DFT results

compound  symmetry  method  total magnetic moment per atom [μB per atom]
BaLa2O4  Fd-3m  HSE06  0.00